First-principles data

Zn₂₃GaCr₇TaN₃₂ (space group #8), (011) surface plane, spin-restricted by DFT (r2SCAN) → γ_surf 1.08 J m⁻²
ZnBeSnSiN4 (space group Pc), (230) surface by DFT (r2SCAN) (remark: may be polar) → γ_surf 1.92 J m⁻²
ZrBr2 (space group P-1), (1-11) surface by r2SCAN+rVV10 → γ_surf 0.28 J m⁻²
Zn₂Ge₃O₈ (space group #31), (210) surface plane by DFT (r2SCAN) → γ_surf 1.23 J m⁻²
Th₃C₄Sb (space group #121), (001) surface plane by r2SCAN+rVV10 → γ_surf 0.62 J m⁻²
Na₂CaCl₄ (sodium calcium chloride) (space group #55), (010) surface plane by DFT (r2SCAN) → γ_surf 0.24 J m⁻²
Hf₂ZrTa₂FeOs₆Ir₃Al₅ (space group #1), (403) surface plane, spin-restricted by DFT (r2SCAN) (remark: may be polar) → γ_surf 2.80 J m⁻²
Y-Pt-Cu-Au compound YPt₄Cu₆Au₂ (space group #71), (011) surface plane by DFT (r2SCAN) → γ_surf 1.49 J m⁻²
Mg₃Ga₃N₅ (magnesium gallium nitride) (space group #166), (0001) surface plane by DFT (r2SCAN) → γ_surf 0.81 J m⁻²
Ga(OH)₂F (space group #14), (11-1) surface plane by DFT (r2SCAN) → γ_surf 0.71 J m⁻²
Sb₃TeSe₃ (space group #217), (100) surface plane by r2SCAN+rVV10 → γ_surf 0.27 J m⁻²
CuSiP₂ (space group #122), (110) surface plane by DFT (r2SCAN) → γ_surf 0.88 J m⁻²
TiSn₆O₈ (titanium tin oxide) (space group #216), (111) surface plane by r2SCAN+rVV10 → γ_surf 0.53 J m⁻²
ScZr₃N₅ (scandium zirconium nitride) (space group #8), (31-2) surface plane by DFT (r2SCAN) → γ_surf 1.33 J m⁻²
Sc₃Hf₂B₄N₃ (space group #194), (10-14) surface plane by DFT (r2SCAN) → γ_surf 2.87 J m⁻²
tetragonal BaNi₂As₂, (103) surface plane, spin-restricted by DFT (r2SCAN) → γ_surf 0.59 J m⁻²
Ho-Pt compound Ho₂Pt (space group #62), (011) surface plane by DFT (PBEsol) → γ_surf 1.26 J m⁻²
Al₁₃AsP₁₀S₃ (space group #143), (10-10) surface plane by r2SCAN+rVV10 (remark: may be polar) → γ_surf 1.15 J m⁻²
Ti-W-Au compound TiW₂Au (space group #131), (100) surface plane by DFT (r2SCAN) → γ_surf 2.69 J m⁻²
Pb₂AlNbO₆ (lead aluminum niobium oxide) (space group #225), (210) surface plane by DFT (r2SCAN) → γ_surf 0.93 J m⁻²
Hf₃Ge (hafnium germanide) (space group #86), (130) surface plane by DFT (r2SCAN) → γ_surf 1.99 J m⁻²
Pd-Au-Sn compound Pd₅Au₄Sn (space group #83), (310) surface plane by DFT (r2SCAN) → γ_surf 1.31 J m⁻²
Hf₂Ta₄Rh₅Ir₂Sb₇ (space group #1), (1-32) surface plane by DFT (r2SCAN) (remark: may be polar) → γ_surf 1.79 J m⁻²
Fr3WAsSe3 (space group Pnma), (110) surface by DFT (r2SCAN) (remark: perhaps lowered by a distortion) → γ_surf 0.17 J m⁻²
MgCu₂Si₂ (magnesium copper silicide) (space group #139), (213) surface plane by DFT (r2SCAN) → γ_surf 1.14 J m⁻²
Ag₁₁Be₂Al₁₁Te₂₄ (silver beryllium aluminum telluride) (space group #5), (310) surface plane by DFT (r2SCAN) → γ_surf 0.35 J m⁻²
Zr-V-Zn compound ZrVZn₄ (space group #216), (211) surface plane by DFT (r2SCAN) → γ_surf 1.71 J m⁻²
MnPd₁₅AsS₁₅ (space group #1), (111) surface plane by DFT (r2SCAN) → γ_surf 0.77 J m⁻²
Bi6ThTcO8(NO3)8 (space group Cm), (110) surface by r2SCAN+rVV10 (remark: may be polar) → γ_surf 0.18 J m⁻²
Pt4Si (space group I41/amd), (118) surface by DFT (r2SCAN) → γ_surf 1.73 J m⁻²
NaLu₂CuSe₄ (sodium lutetium copper selenide) (space group #160), (10-17) surface plane by r2SCAN+rVV10 → γ_surf 0.60 J m⁻²
chalcopyrite BeGeAs₂, (114) surface plane by DFT (r2SCAN) (remark: may be polar) → γ_surf 1.03 J m⁻²